compound & case & functional & remark & lg(k_rev/s⁻¹) at 300 °C, site-normalised, unit coverages \\
\hline
dissociation of adsorbed cyclo[CH(SiH₂)CHCHCHCH] into adsorbed Cp and adsorbed SiH₂ on Si-terminated C54-TiSi₂(111) & - & harmonic transition-state theory on r²SCAN+rVV10//rev-vdW-DF2 & the same calculation in rev-vdW-DF2 missed its lab check on barriers; the surface itself rearranges & 6.0 \\
elementary step SiH₄* + * → SiH₃* + H* on Mo(321) & - & harmonic transition-state theory on rev-vdW-DF2 & this method missed its lab check on barriers; the path may rise further; it probably has a faster way to split; only an estimate, as no saddle converged; a reactant or product has no intact minimum & 3.2 \\
reaction cyclo[CH2CH2CHCHCH]* → CpH* + H* on Si-terminated tetragonal MoSi2(112) & - & harmonic transition-state theory on rev-vdW-DF2 & this method missed its lab check on barriers & 3.3 \\
breakdown of RuO₃(OH) already adsorbed on ruthenium (10-11) into RuO₃* and OH* & - & harmonic transition-state theory on rev-vdW-DF2 & this method missed its lab check on barriers & 8.6 \\
the reaction hfac* + N2H4* → Hhfac* + NH2NH* on Rh(111) & Hhfac: hexafluoroacetylacetone (enol), hfac: hexafluoroacetylacetonate & harmonic transition-state theory on r²SCAN+rVV10//rev-vdW-DF2 & the same calculation in rev-vdW-DF2 missed its lab check on barriers; the saddle has no imaginary mode on a rigid slab; the slab's lower magnetic state isn't used & 10.4 \\